According to r2SCAN meta-GGA, an O atom (bonded to 3 In; 2.80 Å from the defect) at an O vacancy holding one H (charge +1; as H on metal; the missing O was bonded to 2 In and 1 Ga; nearest metals In at 1.9 Å, Ga at 2.0 Å, In at 2.5 Å, In at 3.4 Å and In at 3.4 Å) in a-In-Ga-O (cation ratio In:Ga = 2:1) (remark: such values missed their lab check; a learned potential made the glass) has a ¹⁷O C_Q of 5.01 MHz and a quadrupolar asymmetry of 0.47.
At the LAK on r2SCAN geometries level, an O atom (bonded to 4 Ga at 1.84 to 2.10 Å) in Ga2O3 with an amorphous structure (defect-free, quenched sample 6) (remark: such values missed their lab check; a learned potential made the glass) shows a ¹⁷O C_Q of -2.73 MHz.
At the LAK on r2SCAN geometries level, an O atom (bonded to 3 In and 1 Zn; 3.76 Å from the defect) at interstitial H (charge +1; as a hydroxyl; nearest metals Zn at 2.3 Å, Zn at 2.4 Å, In at 2.5 Å, Zn at 2.5 Å and Zn at 2.6 Å) in a-In-Zn-O (cation ratio In:Zn = 1:2) (remark: such values missed their lab check; a learned potential made the glass) shows a ¹⁷O C_Q of 2.64 MHz.
At the LAK on r2SCAN geometries level, an O atom (bonded to 3 Ga at 1.84 to 2.05 Å) in a-Ga-Zn-O (cation ratio Ga:Zn = 1:2) (defect-free, quenched sample 5) (remark: such values missed their lab check; a learned potential made the glass) shows a ¹⁷O C_Q of 4.28 MHz.
At the LAK on r2SCAN geometries level, an O atom (bonded to 2 Ga and 1 Zn at 1.85 to 1.95 Å) in amorphous Ga-Zn oxide (Ga:Zn = 2:1) (defect-free, quenched sample 6) (remark: such values missed their lab check; a learned potential made the glass) shows a ¹⁷O C_Q of -3.36 MHz.
According to HSE06 on r2SCAN geometries, an O atom (bonded to 3 In; 3.43 Å from the defect) at an O vacancy holding two H (charge +2; as one H on metal and a hydroxyl; the missing O was bonded to 2 In, 1 Ga and 1 Zn; nearest metals In at 2.2 Å, Zn at 2.2 Å, In at 2.3 Å, Ga at 2.3 Å and In at 3.4 Å) in amorphous InGaZnO_x (In/Ga/Zn molar ratio 5/1/3) (remark: such values missed their lab check; a learned potential made the glass) has a ¹⁷O C_Q of 4.41 MHz.
At the LAK on r2SCAN geometries level, an O atom (bonded to 4 In; 2.75 Å from the defect) at an O vacancy holding two H (charge 0; as two H on metals; the missing O was bonded to 4 In; nearest metals In at 2.1 Å, In at 2.2 Å, In at 2.4 Å, In at 2.9 Å and In at 3.9 Å) in amorphous In2O3 (remark: such values missed their lab check; a learned potential made the glass) shows a ¹⁷O C_Q of 4.17 MHz.
At the LAK on r2SCAN geometries level, an O atom (bonded to 3 Ga at 1.85 to 1.88 Å) in a-Ga-Zn-O (cation ratio Ga:Zn = 5:1) (defect-free, quenched sample 6) (remark: such values missed their lab check; a learned potential made the glass) shows a ¹⁷O C_Q of 5.53 MHz.
At the r2SCAN with semicore states level, an O atom (bonded to 4 In at 2.13 to 2.28 Å) in a-In-Zn-O (cation ratio In:Zn = 2:1) (defect-free, quenched sample 5) (remark: such values missed their lab check; a learned potential made the glass) shows a ¹⁷O C_Q of 2.38 MHz.
According to LAK on r2SCAN geometries, an O atom (bonded to 1 In and 2 Ga; 2.65 Å from the defect) at an O vacancy holding two H (charge +2; as one H on metal and a hydroxyl; the missing O was bonded to 1 Ga and 3 Zn; nearest metals Zn at 1.9 Å, Zn at 2.0 Å, Zn at 2.3 Å, Ga at 3.1 Å and Zn at 3.4 Å) in amorphous InGaZnO_x (In/Ga/Zn molar ratio 2/1/3) (remark: such values missed their lab check; a learned potential made the glass) has a ¹⁷O C_Q of 4.81 MHz.
According to r2SCAN meta-GGA, an O atom (bonded to 1 Ga and 2 Zn; 3.58 Å from the defect) at an O vacancy holding one H (charge +1; as H on metal; the missing O was bonded to 1 Ga and 2 Zn; nearest metals Zn at 1.7 Å, Zn at 1.8 Å, Ga at 2.9 Å, Zn at 3.0 Å and Zn at 3.5 Å) in a-Ga-Zn-O (cation ratio Ga:Zn = 1:5) (remark: such values missed their lab check; a learned potential made the glass) has a ¹⁷O C_Q of 4.76 MHz and a quadrupolar asymmetry of 0.35.
At the LAK on r2SCAN geometries level, an O atom (neighbours Ga at 1.82 Å (which has 4 O), In at 2.21 Å (7 O), In at 2.22 Å (5 O); 2.97 Å from the defect) at an O vacancy (charge 0; the missing O was bonded to 1 In and 2 Ga; nearest metals In at 1.7 Å, Ga at 1.8 Å, Ga at 2.8 Å, Ga at 3.1 Å and In at 3.3 Å) in a-In-Ga-O (cation ratio In:Ga = 1:2) (remark: such values missed their lab check; a learned potential made the glass; includes a lasting rearrangement of the glass) shows a ¹⁷O C_Q of 2.69 MHz and a quadrupolar asymmetry of 0.44.